Computed values

MgIrGa (space group P-6m2) | DFT-r2SCAN | Ir 5d projected DOS at the Fermi level (states/eV per Ir atom) 0.39 | Ga 4s projected DOS at the Fermi level (states/eV per Ga atom) 0.073 | Ga 4p projected DOS at the Fermi level (states/eV per Ga atom) 0.29
GaMg2Pt5 (space group No. 55) | DFT-r2SCAN | Pt 5d projected DOS at the Fermi level (states/eV per Pt atom) 0.45 | Ga 4s projected DOS at the Fermi level (states/eV per Ga atom) 0.034 | Ga 4p projected DOS at the Fermi level (states/eV per Ga atom) 0.25
As2GePd8 (space group No. 12) | DFT-r2SCAN | Pd 4d projected DOS at the Fermi level (states/eV per Pd atom) 0.26 | Ge 4s projected DOS at the Fermi level (states/eV per Ge atom) 0.063 | Ge 4p projected DOS at the Fermi level (states/eV per Ge atom) 0.34 | As 4s projected DOS at the Fermi level (states/eV per As atom) 0.063 | As 4p projected DOS at the Fermi level (states/eV per As atom) 0.42
AmMnOTe2 (space group No. 12) | DFT-r2SCAN | Mn 3d projected DOS at the Fermi level (states/eV per Mn atom) 0.27 | Am 6d projected DOS at the Fermi level (states/eV per Am atom) 0.10 | Am 5f projected DOS at the Fermi level (states/eV per Am atom) 1.83 | O 2p projected DOS at the Fermi level (states/eV per O atom) 0.24 | Te 5s projected DOS at the Fermi level (states/eV per Te atom) 0.018 | Te 5p projected DOS at the Fermi level (states/eV per Te atom) 0.47
BaCuSi3Sr (space group No. 69) | DFT-r2SCAN | Ba 5d projected DOS at the Fermi level (states/eV per Ba atom) 0.28 | Sr 4d projected DOS at the Fermi level (states/eV per Sr atom) 0.13 | Cu 3d projected DOS at the Fermi level (states/eV per Cu atom) 0.024 | Si 3p projected DOS at the Fermi level (states/eV per Si atom) 0.12
Al9Fe2La (space group No. 141) | DFT-r2SCAN | La 5d projected DOS at the Fermi level (states/eV per La atom) 0.76 | La 4f projected DOS at the Fermi level (states/eV per La atom) 0.13 | Fe 3d projected DOS at the Fermi level (states/eV per Fe atom) 0.96 | Al 3p projected DOS at the Fermi level (states/eV per Al atom) 0.23
Ga4Mn2Ti (space group No. 139) | DFT-r2SCAN | Ti 3d projected DOS at the Fermi level (states/eV per Ti atom) 0.94 | Mn 3d projected DOS at the Fermi level (states/eV per Mn atom) 0.69 | Ga 4s projected DOS at the Fermi level (states/eV per Ga atom) 0.013 | Ga 4p projected DOS at the Fermi level (states/eV per Ga atom) 0.15
Ba2InOSr (space group No. 123) | r2SCAN+rVV10 | Ba 5d projected DOS at the Fermi level (states/eV per Ba atom) 0.33 | Sr 4d projected DOS at the Fermi level (states/eV per Sr atom) 0.25 | In 5s projected DOS at the Fermi level (states/eV per In atom) 0.010 | In 5p projected DOS at the Fermi level (states/eV per In atom) 0.77 | O 2p projected DOS at the Fermi level (states/eV per O atom) 0.003
Ru3SiY2 (space group No. 194) | DFT-r2SCAN | Y 4d projected DOS at the Fermi level (states/eV per Y atom) 0.41 | Ru 4d projected DOS at the Fermi level (states/eV per Ru atom) 0.73 | Si 3p projected DOS at the Fermi level (states/eV per Si atom) 0.28
C6Ta5Zr (space group No. 12) | DFT-r2SCAN | Zr 4d projected DOS at the Fermi level (states/eV per Zr atom) 0.31 | Ta 5d projected DOS at the Fermi level (states/eV per Ta atom) 0.44 | C 2p projected DOS at the Fermi level (states/eV per C atom) 0.15
In4LaMg3 (space group No. 123) | DFT-r2SCAN | La 5d projected DOS at the Fermi level (states/eV per La atom) 0.52 | La 4f projected DOS at the Fermi level (states/eV per La atom) 0.11 | In 5s projected DOS at the Fermi level (states/eV per In atom) 0.072 | In 5p projected DOS at the Fermi level (states/eV per In atom) 0.33
Ca5Ge8Ni17 (space group No. 38) | DFT-r2SCAN | Ca 3d projected DOS at the Fermi level (states/eV per Ca atom) 0.22 | Ni 3d projected DOS at the Fermi level (states/eV per Ni atom) 0.57 | Ge 4s projected DOS at the Fermi level (states/eV per Ge atom) 0.029 | Ge 4p projected DOS at the Fermi level (states/eV per Ge atom) 0.41